Computed values

(111)-oriented CoSi2 with a bare surface ending in the atomic planes Si, Co, Si, C atom (bonded to 3 H and Pt; 5.5 Å above the adsorbate-free surface's top heavy atom; one of 2 alike) of intact adsorbed Pt(MeCp)Me3, surface coverage 0.91 nm⁻² | PBEsol ΔSCF on r2SCAN+rVV10 geometries (remark: its lab check passed, but had no case like this; a charge-transfer final state, so the main line may lie higher) | carbon 1s electron binding energy below the Fermi level after calibration against a single experimental peak: 284.32 eV
Ru(0001) with one hcp-bound O atom per four top-layer Ru atoms (2×2 periodicity), C atom (bonded to H, O and C) of intact adsorbed MeCHO, surface coverage 0.99 nm⁻² | PBEsol ΔSCF on r2SCAN+rVV10 geometries | carbon 1s electron binding energy below the Fermi level after calibration against a single experimental peak: 285.53 eV
bare, unpassivated (-111) surface of the monoclinic polymorph of ZrO2, C atom (bonded to H, 2 C and Hf; one of 5 alike) of intact adsorbed HfCp(NMe2)3, surface coverage 0.75 nm⁻² | PBEsol ΔSCF on r2SCAN+rVV10 geometries (remark: its lab check passed, but had no case like this) | C 1s XPS peak position on a binding-energy scale zeroed at the adsorbate-free surface's vacuum level and calibrated with one measured line: 289.59 eV
bare Rh(111), C atom (bonded to 3 H and C; one of 2 alike) of intact adsorbed Ru(EtCp)2, coverage 1.01 per nm² | PBEsol ΔSCF on r2SCAN+rVV10 geometries (remark: its lab check passed, but had no case like this; partly dissociated, with a bond stretched by over 18%) | carbon 1s electron binding energy below the Fermi level after calibration against a single experimental peak: 284.26 eV
α-cristobalite SiO2(101) with 4.9 single silanols per nm², C atom (in a molecule with no bond to the surface; bonded to 3 H and C; one of 2 alike) of intact adsorbed iPrOH, coverage 0.61 per nm² | r2SCAN ΔSCF on r2SCAN+rVV10 geometries (remark: its lab check passed, but had no case like this) | C 1s XPS peak position on a binding-energy scale zeroed at the adsorbate-free surface's vacuum level and calibrated with one measured line: 290.71 eV
Cl-terminated Si(100)-(2×1) (one Cl per dimer atom), C atom (in C6H10; bonded to 2 C, and to Si of the surface) of reacted 3-hexyne (turned into C6H10Cl (with Cl from the slab, on Si)), surface coverage 0.85 nm⁻² | HSE06 ΔSCF on r2SCAN+rVV10 geometries (remark: other products may be lower) | C 1s XPS peak position on a binding-energy scale zeroed at the adsorbate-free surface's vacuum level and calibrated with one measured line: 289.39 eV
bare Cu(111), C atom (bonded to 2 F and C, and to Cu of the surface; one of 2 alike) of intact adsorbed hexafluorobutadiene, coverage 1.14 per nm² | RPBE ΔSCF on r2SCAN+rVV10 geometries (remark: its lab check passed, but had no case like this) | carbon 1s electron binding energy below the Fermi level after calibration against a single experimental peak: 287.44 eV
adsorbate-free Mo (110) facet, C atom (bonded to 3 H and Si, and to Mo of the surface; one of 2 alike) of intact adsorbed SiMe3(NHSiMe3), surface coverage 0.89 nm⁻² | PBEsol ΔSCF on r2SCAN+rVV10 geometries (remark: its lab check passed, but had no case like this) | carbon 1s electron binding energy below the Fermi level after calibration against a single experimental peak: 284.07 eV